Crystal & Space group & Functional & Remark & Bulk over shear modulus & Longitudinal sound speed [km/s] & Transverse sound speed [km/s] & Mean sound speed [km/s] & Debye temperature [K] & Minimum lattice thermal conductivity [W/(m K)] \\
\hline
hexagonal SrLa$_5$In$_3$ & P$\bar{6}$2m & r2SCAN meta-GGA & metallic, and in good metals electrons carry most of the heat & 1.90 & 3.29 & 1.83 & 2.04 & 188 & 0.37 \\